Calculated properties

Ni diffusion in the fcc Rh matrix, away from grain boundaries | r²SCAN (remark: this method missed its lab check) | E$_m$(Ni_Rh–V_Rh) 1.63 eV